## K2PbO2 (P-1)
r2SCAN+rVV10 results
mean atomic volume: 21.8 Å^3/atom

## CaTa2C3 (P-3m1)
r2SCAN results
mean atomic volume: 12.5 Å^3/atom

## Li₂TeCl₆(10-11) surface (No. 162)
r2SCAN+D4 results
surface energy per unit area: 0.17 J/m²

## Pb₃TiO₅ (No. 4), Liᵢ
r2SCAN, against HSE06's band edges results
depth of the donor charge transition level from the CBM: 0.73 eV
acceptor CTL w.r.t. VBM: 2.83 eV
ionisation energy of the defect's deepest level with respect to the closer band edge: 0.73 eV

## epsilon-Cu₃Sn(001) surface (No. 59)
RPBE results
remark: relaxed again to a volume 9% larger than its try's
E_ads(O) from RPBE: 1.193 eV
DFT-RPBE OOH adsorption energy: 3.70 eV
RPBE ΔΔE_ads (O − OOH): -2.51 eV

## Ti₆CSe₂ (No. 12)
r2SCAN results
net spin moment: 0.00 Bohr magnetons per atom

## Ba2ZnS3 (Pnma)
r2SCAN+rVV10 results
K0: 50 GPa

## hexagonal Laves phase YOs₂(10-10) surface
r2SCAN+rVV10 results
E_vac − EF: 3.24 eV

## Ta2GaN (P63/mmc)
PBEsol results
mean atomic volume: 13.4 Å^3/atom

## Ni6O7 (P-1), (104) surface
r2SCAN results
r²SCAN ΔE_ads(H): -1.09 eV
r²SCAN ΔE_ads(S): 0.85 eV
r2SCAN adsorption energy of H relative to that of S: -1.94 eV

## AlV₄Te₈ (No. 216)
r2SCAN+rVV10 results
maximum atomic magnetic moment μ_max: 1.93 μB
μ0M: 0.24 T
energy of the lowest non-ferromagnetic order relative to the ferromagnetic state: 9 meV per magnetic atom

## lanthanum orthoantimonate(210) surface (No. 14)
r2SCAN+rVV10 results
surface energy per unit area: 1.38 J/m²